Task: estimate the r2SCAN meta-GGA result for PtSe in Pm$\bar{3}$m, No. 221.
Answer: atomic volume 19.9 Å³/atom

Task: estimate the r2SCAN meta-GGA result for Lu$_3$Li$_3$Te$_2$O$_{12}$ in Ia$\bar{3}$d, No. 230.
Answer: crystal density 7.37 g/cm3, signed distance to the hull of all other phases (positive above) -21 meV/atom and cohesive energy (E$_{coh}$) 5.35 eV per atom

Q: What does r²SCAN+rVV10 give for a (510) slab of Be$_4$MgSe$_5$ in Cmc2$_1$, No. 36?
A: The γ$_{surf}$ is 0.59 J m-2.

Q: What does strained cells' levels (r²SCAN, without spin-orbit coupling) give for Zn2AuInSn2Te8 in P-4 (temperature: 600, bands: hse06, carriers: electrons, doping: 19)?
A: The electron deformation potential is 1.2 eV.

Task: estimate the r2SCAN meta-GGA result for AlBeSiO$_3$N in P2$_1$/m, No. 11.
Answer: heat of formation -2.65 eV per atom

Task: estimate the HSE06 hybrid DFT result for ZrMg$_6$S$_8$ in Fm$\bar{3}$m, No. 225.
Answer: calculated lowest direct bandgap 3.06 eV, crystal density 2.89 g/cm3 and signed distance to the hull of all other phases (positive above) 17 meV/atom

Task: estimate the HSE06 hybrid DFT result for IrPtCsTe$_3$ in C2/m, No. 12.
Answer: calculated band gap 0.00 eV

Task: estimate the r2SCAN meta-GGA result for Mn$_{10}$Co$_3$N$_{13}$ in C2/m, No. 12.
Answer: incompressibility 240 GPa

Task: estimate the r²SCAN+rVV10 result for VAsO$_3$ in R$\bar{3}$, No. 148.
Answer: calculated band gap 0.68 eV

Q: What does r²SCAN+rVV10 give for HgCu$_2$SiTe$_3$Se in Cm, No. 8?
A: The net spin moment is 0.00 μ_B/atom.

Q: What does r2SCAN meta-GGA give for W$_4$Sr$_9$O$_{21}$ in R$\bar{3}$c, No. 167?
A: The atomic volume is 14.7 Å³/atom.

Q: What does r2SCAN meta-GGA give for Mn$_4$RbO$_8$ in C2/m, No. 12?
A: The incompressibility is 156 GPa.